DFT results

4H-carborundum, fluorine on the carbon site (F_C), 4H polytype, hexagonal (h) C site, neutral, 1 unpaired electron, F relaxed off the site, 1e20 defects/cm³
functional: PBEsol (partly with r2SCAN force constants) + T-matrix and Boltzmann transport
remark: the same calculation in r2SCAN missed its lab check; leaves out scattering by the defect's spin or reorientation; from a small supercell, whose images affect the defect strongly; rough, as an atom is too loosely held to be harmonic
mean phonon-defect scattering rate τ⁻¹ at 2 THz from the mass perturbation V_M alone: 0.0051 ns⁻¹
mean phonon-defect scattering rate τ⁻¹ at 3 THz from the mass perturbation V_M alone: 0.026 ns⁻¹
mean phonon-defect scattering rate τ⁻¹ at 4 THz from the mass perturbation V_M alone: 0.088 ns⁻¹
mean phonon-defect scattering rate τ⁻¹ at 6 THz from the mass perturbation V_M alone: 0.55 ns⁻¹
mean phonon-defect scattering rate τ⁻¹ at 8 THz from the mass perturbation V_M alone: 3.2 ns⁻¹
mean phonon-defect scattering rate τ⁻¹ at 12 THz from the mass perturbation V_M alone: 2.3 ns⁻¹